{"formula": "dissociation step *RuH(PF2)2 → *RuH(PF2) + *PF2 on the (0001) facet of Ru", "xc": "harmonic transition-state theory on rev-vdW-DF2", "remark": "this method missed its lab check on barriers; an earlier saddle may be higher", "log10(k_f/s⁻¹) at 200 °C": 7.1, "log10(k_f/s⁻¹) at 300 °C": 8.0, "log10(k_f/s⁻¹) at 400 °C": 8.6, "log10 of the reverse reaction rate per site in s⁻¹ at unit coverages and 300 °C": 8.0}
{"formula": "the reaction MoCl5* → MoCl4* + Cl* on Mo(110) precovered with 10.7 NH per nm²", "case": "1.12 nm² cell", "xc": "harmonic transition-state theory on r2SCAN+rVV10//rev-vdW-DF2", "remark": "the same calculation in rev-vdW-DF2 missed its lab check on clean surfaces' barriers; the layer rearranges into a higher form than its reference, and a lower one may exist; an adsorbed state may be short-lived; the barrier may be too high, as the path starts above the reactants' lowest state; may be too fast, as any rise to the separated fragments isn't counted", "log10(k_f/s⁻¹) at 200 °C": -3.5, "log10(k_f/s⁻¹) at 300 °C": -0.8, "log10(k_f/s⁻¹) at 400 °C": 1.1}